DFT results

| formula | symmetry | system | functional | result |
|---|---|---|---|---|
| Fe1 O6 Sr2 Zr1 | Fm-3m | +1.6% uniaxial strain along [110] | MACE-MPA-0 (machine-learned potential) | volume 13.3 Å³ per atom |
| Ba4PbSn5O15 | P4/mmm | +4.5% shear strain between [100] and [001] | DFT (LDA) | mean electron effective mass 0.21 electron masses |
| As2 Ru1 Sn1 | R3m | at 1 GPa | DFT-PBE | volume 24.4 Å³ per atom |
| CuGa5Se8 | F-43m | on the lattice of CuAl5Se8 | SevenNet-l3i5 (machine-learned potential) | lowest optical phonon at the zone centre (negative if imaginary) 32.51 cm⁻¹ |